* VZr2CrN4 [Imma]: DFT (r2SCAN) net magnetization 0.26 μB per atom
* ReW5Si [P4/nmm]: DFT (r2SCAN) mass density 17.70 g cm⁻³, E_compound − E_competing phases 22 meV atom⁻¹, energy of cohesion 7.51 eV/atom, electronic density of states at the Fermi level N(EF) 0.48 per eV per atom
* Co13Mn6 [R-3]: DFT (r2SCAN) average volume per atom 11.6 A^3/atom
* MoZrN2 [Pnma]: DFT (r2SCAN) minimum swap energy ΔE_swap over pairs of unlike atoms 2.32 eV
* MoYO3 [Pnma]: r2SCAN+U E_form -2.96 eV/atom
* MgK2Br4 [I4/mmm]: DD-r2SCANH with spin-orbit coupling theoretical energy band gap 6.86 eV
* La3Co4Si2B2Br [P4/mmm]: DFT (r2SCAN) K0 84 GPa
* BiAuBa2 [Fm-3m]: r2SCAN+rVV10 K0 35 GPa
* KTa2W2N5 [P-6m2]: DFT (r2SCAN) average volume per atom 11.2 A^3/atom
* Nb2CsO4 [P4/mmm]: DFT (r2SCAN) average volume per atom 13.7 A^3/atom
* Rh5NaP3 [P4/nmm], compare: mixture: DFT (PBEsol) GGA-PBEsol atomic volume 14.92 A^3/atom, PBEsol formation enthalpy ΔHf at 0 K -0.753 eV/atom
* Ba3GeO [Pnma]: DFT (PBEsol) area-weighted mean surface energy from the Wulff construction 0.49 J/m2, Wulff area ratio A_{hkl}/A_total for the dominant form 60 %, flatness of the crystal's equilibrium form 1.05, elongation ratio of the Wulff shape 1.03, Wulff crystal sphericity 0.92, energy of formation for a particle 5 nanometres in size -1.276 eV/atom
* Lu7TlGe4O20 [P-1]: DFT (r2SCAN) K0 94 GPa
* FeCr2C6Sb2Te2 [P-3m1]: DFT (r2SCAN) E_form -0.07 eV/atom
* Ti4Pb6Rb6Si2O21 [P-31m]: DD-r2SCANH with spin-orbit coupling theoretical energy band gap 5.28 eV
* TaCo24Se50 [C2/m]: r2SCAN+rVV10 theoretical energy band gap 0.00 eV